Computed values

triclinic SnSi₂S₃O₃ [No. 1] by PBE+D3 → enthalpy of mixing ΔH_mix from the C2 end members SnSi₂O₆ and SnSi₂S₆ 49.96 meV per atom